Simulation summary

| Compound | Space group | Theory | Remark | Highest phonon wavenumber at q = 0 (without LO–TO splitting) [cm^-1] |
|---|---|---|---|---|
| Cd3Mg3S5Te | No. 156 | PBEsol | without LO-TO splitting | 374 |
| B2Ga2InSb5 | No. 160 | r2SCAN | without LO-TO splitting | 540 |